crystal; space group; system; theory; density of states within about 0.4 eV of the Fermi level [states/eV per atom]
WMoN2; Pmm2; Nb substituting for Mo, 1 in 8; PBEsol; 0.510
WMoC; Pna2₁; -; PBE; 0.534